{"formula": "gas-phase protolysis Pt(CH3)2(cod) + CH3OH → Pt(CH3O)(CH3)(cod) + CH4", "case": "cod: 1,5-cyclooctadiene", "xc": "ωB97X-D3(BJ)", "Pt-O distance (new bond in the first product) [Å]": 1.97, "Pt-O Mayer bond order (new bond in the first product)": 0.70, "Hirshfeld charge on the Pt in the first product [e]": 0.44, "H-C distance (new bond in the second product) [Å]": 1.10, "H-C Mayer bond order (new bond in the second product)": 1.00}
{"formula": "amorphous InGaZnO₄ generated with a cooling rate of 270 K/ps", "case": "In atom (neighbours O at 2.06, 2.15, 2.20, 2.37 and 2.37 Å; nearest metal Ga at 3.30 Å; 4.27 Å from the defect) at an O vacancy (charge +1; the missing O was bonded to 1 In and 2 Zn; nearest metals Zn at 1.9 Å, Zn at 2.0 Å, In at 2.7 Å, Ga at 3.6 Å and Zn at 3.6 Å)", "xc": "LAK on r2SCAN geometries", "remark": "not checked against measurements; a learned potential made the glass; the isotropic part lacks core polarization; this form is never the stable one in HSE06", "isotropic ¹¹⁵In hyperfine coupling [MHz]": 46.7, "principal ¹¹⁵In hyperfine value (smallest in size) [MHz]": 45.9, "principal ¹¹⁵In hyperfine value (middle in size) [MHz]": 46.0, "principal ¹¹⁵In hyperfine value (largest in size) [MHz]": 48.4}
{"formula": "fluorinated wurtzite ZnO(10-10), with 11.9 F per nm²", "case": "ligand transfer F* + SnCl4 → Cl* + SnFCl3, which hands Cl to a top Zn atom (originally bonded to 4 F and 1 O), 1.34 nm² cell", "xc": "transition-state theory on ωB97M-V//r2SCAN+rVV10", "remark": "r2SCAN+rVV10 missed its lab check on barriers; a higher saddle may lie on the way; much of the barrier may be the way back from a partly reacted state; the products lie above the transition state; the surface is metastable, as it has a lower form", "log10 of the rate of crossing the barrier in s⁻¹ (from the gas at 1 Torr, per free site, 150 °C)": 3.9, "log10 of the rate of crossing the barrier in s⁻¹ (from the gas at 1 Torr, per free site, 250 °C)": 3.2, "log10 of the rate of crossing the barrier in s⁻¹ (from the gas at 1 Torr, per free site, 350 °C)": 2.8, "log10 of the rate constant of crossing the barrier in s⁻¹ (from the adsorbed state, 150 °C)": 5.8, "log10 of the rate constant of crossing the barrier in s⁻¹ (from the adsorbed state, 250 °C)": 7.1, "log10 of the rate constant of crossing the barrier in s⁻¹ (from the adsorbed state, 350 °C)": 8.0}
{"formula": "the aqueous cleavage of the Al-N bond of [Al(OH)3-NH2]⁻ (a cluster model of AlN in an alkali) by H3PO4", "case": "3 further explicit waters, etchant at 1 mol/L, a path on which the metal first binds the new group", "xc": "r2SCAN-D4/SMD//B3LYP-D4", "remark": "this method missed its lab check; the change with temperature is unreliable; the metal has fewer neighbors than in many solids, so may react far more easily than its film; the metal may hold too few waters; ωB97M-V's barriers on metals are below measured ones", "log10 of the Eyring rate per bond in s⁻¹ (80 °C, 1 mol/L of etchant)": 9.5, "log10 of the Eyring rate per bond in s⁻¹ (160 °C, 1 mol/L of etchant)": 10.4}
{"formula": "a single Ru adatom on Ru(0001) with Sn in a quarter of its top layer", "xc": "transition-state theory on r2SCAN+rVV10 with PBEsol's prefactor", "remark": "not checked against measurements; functionals disagree on its spin; the slab's magnetism may be an artefact; the added element's arrangement is assumed", "rate per path of hopping in the easiest direction (25 °C) [s⁻¹]": 0.010, "rate per path of hopping in the easiest direction (100 °C) [s⁻¹]": 8.0, "rate per path of hopping in the easiest direction (250 °C) [s⁻¹]": 16000, "rate per path of hopping in the easiest direction (400 °C) [s⁻¹]": 1.1e+06}
{"formula": "fourth transition state in the aqueous cleavage of the Si-O bond of SiF3-OB(OH)3⁻ (a cluster model of borosilicate glass) by HF2⁻", "case": "3 further explicit waters, etchant at 1 mol/L, associative path; at this point: Si-O breaks", "xc": "B3LYP-D4/C-PCM", "remark": "continuum solvation is poor at so high a charge", "Si-O distance (bond to the leaving group) [Å]": 2.842, "magnitude of the imaginary frequency [cm-1]": 59}
{"formula": "Ruddlesden-Popper Sr3Ti2O7", "case": "(001) film clamped to the lattice of SrRuO3, space group I4/mmm", "xc": "HSE06 on r2SCAN+rVV10 geometries", "remark": "not checked against measurements", "calculated band gap [eV]": 3.44}
{"formula": "h-BN", "sg": "P6₃/mmc", "case": "W at the B position, at the chemical-potential limit giving the lowest formation energy, Δμ(W) = 0 eV, Δμ(B) = -1.75 eV (elemental references)", "xc": "r2SCAN+rVV10 with HSE06 band edges", "remark": "not converged with the cell's size; the defect may not keep this charge in a larger cell; an unsure finite-size correction; not checked against measurements", "formation energy with Fermi level at valence band top (charge -3) [eV]": 21.61}
{"formula": "La-doped antipolar orthorhombic Pbca Hf₀.₅Zr₀.₅O₂ with 12.5% La on the cation sites and 3.12% charge-compensating O vacancies on the O sites", "case": "zero pressure, one Hf₁₄Zr₁₄La₄O₆₂ SQS", "xc": "HSE06 on r2SCAN+rVV10 geometries", "remark": "not checked against measurements", "highest filled level relative to the polar Pca21 phase's (aligned at the anions) [eV]": -0.06, "lowest empty level relative to the polar Pca21 phase's (aligned at the anions) [eV]": -0.06}
{"formula": "unsupported 8-cation-layer HfO₂ (011) slab cleaved from the monoclinic P21/c phase", "case": "H₂O adsorbed on both faces, 4 per 37 Å² on each", "xc": "r2SCAN+rVV10", "remark": "not checked against measurements", "effective coordination number in cation layer 1 (counted from the surface, mean of both faces)": 6.7, "effective coordination number in cation layer 2 (counted from the surface, mean of both faces)": 6.7, "effective coordination number in cation layer 3 (counted from the surface, mean of both faces)": 6.7, "effective coordination number in cation layer 4 (counted from the surface, mean of both faces)": 6.7}
{"formula": "bixbyite In₂O₃", "case": "Cu at the In position, charge +1, spin 3/2, on the In site with 6 O at a mean 2.18 Å, about C1 symmetry, nucleus: O with 1 Cu at 2.02 Å and 2 In at 2.26 to 2.37 Å, 2.02 Å from the atom with the most spin", "xc": "DD-PBE0 on HSE06 geometries", "remark": "the ground state is unsure", "isotropic ¹⁷O hyperfine coupling a [MHz]": -27.1, "axial ¹⁷O hyperfine coupling b (A∥ = a + 2b) [MHz]": -35.3, "quadrupole coupling eQVzz/h of ¹⁷O [MHz]": -12.3, "net spin on the atom (in its Voronoi cell) [electrons]": 0.857}
{"formula": "an adlayer of CH2CHCH2 on Co(0001)", "case": "0.85 nm² cell", "xc": "RPBE//rev-vdW-DF2", "remark": "not checked against measurements", "mean formation energy per adsorbate (1.2 per nm², against CH4(g) and H2(g)) [eV]": 3.33, "mean formation energy per adsorbate (2.4 per nm², against CH4(g) and H2(g)) [eV]": 3.49, "mean formation energy per adsorbate (3.5 per nm², against CH4(g) and H2(g)) [eV]": 3.56, "mean formation energy per adsorbate (4.7 per nm², against CH4(g) and H2(g)) [eV]": 4.11, "mean formation energy per adsorbate (5.9 per nm², against CH4(g) and H2(g)) [eV]": 4.32}
{"formula": "InN", "sg": "P63mc", "case": "Fe on In's site at the inversion domain boundary of the type IDB* on (10-10), charge 0", "xc": "r²SCAN", "remark": "not checked against measurements", "segregation energy (on the site nearest the fault plane, negative if bound) [eV]": -0.057, "segregation energy (on the lowest site near the fault, negative if bound) [eV]": -0.081}
{"formula": "MgO:Be (rock salt, 4 Be_Mg in 16 f.u.)", "case": "one quasi-random cell, (001) film clamped to the lattice of NbN, space group P1, pseudocubic axes a ≤ b", "xc": "PBEsol on r2SCAN+rVV10 geometries", "remark": "this method missed its lab check; the rock-salt cell is far from its ideal form", "optical permittivity along a": 3.18, "optical permittivity along b": 3.20, "optical permittivity along c": 3.11}
{"formula": "diamond cubic Si", "case": "defect pair of substitutional Zn and substitutional Sn, charge -1, spin 1/2, about C3v symmetry, nucleus: Si with 4 Si at 2.35 to 2.36 Å, 5.99 Å from the atom with the most spin, mean of 3 alike", "xc": "HSE06", "remark": "the isotropic part lacks core polarization", "isotropic ²⁹Si hyperfine coupling a [MHz]": -8.40, "axial ²⁹Si hyperfine coupling b (A∥ = a + 2b) [MHz]": -1.73}
{"formula": "amorphous ternary oxide containing indium and zinc in a mole ratio of 1 to 1", "case": "Zn atom (bonded to 4 O; 2.56 Å from the defect) at interstitial H (charge +1; as a hydroxyl; nearest metals Zn at 2.4 Å, Zn at 2.6 Å, In at 2.6 Å, In at 2.8 Å and In at 3.0 Å)", "xc": "LAK on r2SCAN geometries", "remark": "such values missed their lab check; a learned potential made the glass; the sign means little, as η is near 1", "quadrupole coupling C_Q of ⁶⁷Zn [MHz]": -29.2}